r2SCAN meta-GGA gives hexagonal YOs₃Si₂ (P6/mmm) an E_f of -0.47 eV per atom.
r2SCAN+U gives tetragonal Sr₂TiVO₆ (P4/mmm) a V/N of 11.7 Å3/atom.
r2SCAN meta-GGA gives Ti2Nb7Se (C2/m) a ρ_calc of 7.61 g/cc, a decomposition energy (negative if stable) of 51 meV atom⁻¹, a cohesive energy of 5.92 eV per atom and a DOS at the Fermi level of 1.05 per eV per atom.
r2SCAN meta-GGA gives hexagonal GdPtAs (P6̄m2) a ρ_calc of 11.41 g/cc, a decomposition energy (negative if stable) of 10 meV atom⁻¹, a cohesive energy of 5.54 eV per atom and a DOS at the Fermi level of 0.28 per eV per atom.
DFT (PBE) gives cubic Ti₄Fe₃Rh (Im3̄m) a magnetic moment of 0.06 Bohr magnetons per atom.
In experiments on CuCr2S3Cl (spinel, Fd-3m), the saturation moment per atom is 0.734 μB. r2SCAN meta-GGA gives rhombohedral CuCr₂S₃Cl (R3̄m) a magnetic moment of 0.86 Bohr magnetons per atom.
r2SCAN meta-GGA predicts that cubic CePtBi (F4̄3m) has a ρ_calc of 11.16 g/cc, a decomposition energy (negative if stable) of -96 meV atom⁻¹ and a cohesive energy of 5.10 eV per atom.
r2SCAN meta-GGA gives Pt8Si3 (Cmmm) an E_f of -0.65 eV per atom.
HSE06 hybrid DFT predicts that Lu2HgSe4 (P2/m) has a calculated minimum direct band gap of 1.58 eV.
r2SCAN meta-GGA predicts that tetragonal LuOI (P4/nmm) has a r2SCAN high-frequency relative permittivity of 4.13.
r2SCAN+rVV10 fit to orders gives rhombohedral Cu₂TcCl₆ (R3̄) (transition: Néel) a Curie-Weiss temperature from energy mapping of -107 K.
HSE06 hybrid DFT gives cubic LiAlO₂ (Fd3̄m) a magnetic moment of 0.00 Bohr magnetons per atom.